Computed values

Ba2 Pd1 Sr3 [Immm], -2.4% biaxial strain parallel to (001); HSE06; calculated electronic band gap 0.0 eV
Al3 Ga1 N3 P1 [Amm2]; PBEsol; lowest Γ-point phonon frequency excluding acoustic modes (imaginary reported as negative) 98.18 cm⁻¹
PbZnO2 [Pnma], at 8 GPa; DD-r2SCANH; calculated Eg (direct) 3.220 eV
Se3 Te1 Ti1 W1 [P3m1], -1.5% biaxial strain parallel to (0001); rVV10; strain component in the direction normal to (0001) 0.833 %
Al6 As4 P1 Sb1 [P3m1], at the lattice parameters of Ga6PAs4Sb; PBEsol (remark: without LO-TO splitting); highest phonon wavenumber at q = 0 (without LO–TO splitting) 430 cm⁻¹
YPdZn2Al [Imm2]; r2SCAN; E_form -0.6 eV/atom
Nb1 O5 V1 [P4/nmm]; CHGNet 0.3.0 (machine-learned potential) (remark: without LO-TO splitting); highest phonon wavenumber at q = 0 (without LO–TO splitting) 953 cm⁻¹
Pt1 Rh2 Sc3 [P4/mmm]; r2SCAN; average volume per atom 17 Å³/atom
Fe5 W3 [R32]; PBEsol (remark: without LO-TO splitting); highest phonon wavenumber at q = 0 (without LO–TO splitting) 312 cm⁻¹
La3Y3Zn3AlTl2 [Imm2]; TM (remark: doubtful: it includes the strain energy of another functional's geometry); E_form -0.3 eV/atom
Cd6 O8 Sn1 [Fm-3m]; PET-OMAD-S (machine-learned potential) (remark: without LO-TO splitting); highest phonon wavenumber at q = 0 (without LO–TO splitting) 511 cm⁻¹
hafnium triselenide [P2_1/m], sheared by +2.25% between the [100] and [010] axes; rVV10; strain energy per atom 1.029 meV per atom; shearing stress 0.587 GPa
Hf2 S3 Se3 Ti1 [P3m1]; rVV10; a 3.668 Å; cell parameter along the c axis 17.94 Å; volumetric mass density 5.863 g/cm³; average nearest-neighbor distance ⟨dNN⟩ 2.575 Å
As1 Ga3 In1 N3 [P3m1], at the lattice parameters of InAl3N3As; r2SCAN; lowest Γ-point phonon frequency excluding acoustic modes (imaginary reported as negative) 55.63 cm⁻¹
La1 N2 [I4/mmm]; PBEsol; average volume per atom 14 Å³/atom
Al1 As4 B1 Ga1 In1 [Pm], 6 GPa; r2SCAN+D3(BJ)-ATM; average volume per atom 20 Å³/atom
Al3 Cu1 [Pm-3m]; HSE06; mean density of states in a window of roughly ±0.2 eV centred on EF 0.277 states/eV per atom; Fermi velocity averaged over the Fermi surface 14.39 10⁵ m/s
Ge1 Mo1 O4 [I4_1md]; BLYP; mean density of states in a window of roughly ±0.4 eV centred on EF 0.337 states/eV per atom; spin polarisation near the Fermi level 3.87 %; maximum local spin moment 1.293 Bohr magnetons
Cd2 In1 Pd9 [P-3m1]; r2SCAN; calculated electronic band gap 0.0 eV
MgScZr [P4/nmm]; r2SCAN+rVV10; mean density of states in a window of roughly ±0.2 eV centred on EF 0.831 states/eV per atom
LaAg3Zn2 [P6/mmm]; HSE06; calculated electronic band gap 0.0 eV
Ag1 Ir1 La2 [R3m]; PBEsol; c44 26.27 GPa; ν (Hill average) 0.344; longitudinal wave speed cL in a polycrystal 3.100 km/s; vt (polycrystal) 1.511 km/s; Debye characteristic temperature from elastic data 166.8 K
Ti2GaN [R-3m], at 5 GPa; r2SCAN; lowest Γ-point phonon frequency excluding acoustic modes (imaginary reported as negative) 141.6 cm⁻¹
V2TiS5Te [P3m1]; HISS; total magnetic moment per atom 0.2 Bohr magnetons per atom